Computed values

| Crystal | Space group | Theory | Surface energy [J/m2] |
|---|---|---|---|
| (201) tetragonal Sr4Ta3VO12 surface | P4/mnc, No. 128 | r2SCAN | 1.3 |